Computed values

Task: estimate the r2SCAN+rVV10 result for a surface Ti atom (bonded to 8 Si, and to Cl of the adsorbate; 0.1 Å above the adsorbate-free surface's top heavy atom; one of 2 alike) beside reacted MoOCl4 (split into Cl2Mo (on Si and Ti), O (on Si and Ti) and 2 × Cl (on Ti)) on TiSi₂(001) (Strukturbericht C54, clean surface) (coverage 0.64 × 10¹⁴ cm⁻²) (remark: the thin slab distorts; the surface is metastable, as it has a lower form; other products may be lower).
Answer: smallest bond length d(Ti–Si) 2.58 angstrom, length of the longest titanium–silicon bond 2.92 angstrom and surface–adsorbate Ti–Cl bond length 2.26 angstrom